First-principles data

Fm-3m Ag(111) on R-3c NdAlO3(11-20) by r2SCAN+rVV10 -> shortest distance across 2.33 Å, interface dipole 0.547 eV
Cd on AlGaAs2(001) by r2SCAN with HSE06 band edges (remark: this method failed a lab check: a barrier's change between two contacts on one III–V crystal; this method failed a lab check: a barrier's change between two nitrides or other such compounds on Si or Ge) -> electron barrier 1.35 eV, hole barrier 0.390 eV
KBr(100)/AgBr(100) heterointerface by r2SCAN+rVV10 with HSE06 band edges -> valence offset (film less substrate) -1.19 eV, conduction offset (film less substrate) 2.38 eV
Y2Si (110) surface in I4/mmm by DFT-r2SCAN -> work function 2.4 eV
Fm-3m Au(111) on Cmcm MgTi2O5(001) by r2SCAN+rVV10 with HSE06 band edges (remark: this method failed a lab check: a barrier's change between two metals on one substrate) -> electron barrier 2.21 eV, hole barrier 2.24 eV
RuO2(100)/rhombohedral BaTiO3(11-20) Schottky contact by r2SCAN+rVV10 with HSE06 band edges (remark: this method failed a lab check: a barrier's change between two metals on one substrate) -> electron barrier 1.37 eV, hole barrier 2.30 eV
Ni3Cd on amorphous SiO2 by DFT-r2SCAN (remark: a learned potential made the glass) -> effective work function 3.87 eV, work function of the parted electrode 3.99 eV, unrelaxed work of separation 0.343 J/m²
Pnnm PtO2(010) on Fd-3m La2Zr2O7(110) by r2SCAN+rVV10 -> work of separation 1.17 J/m², shortest distance across 1.96 Å, interface dipole 2.14 eV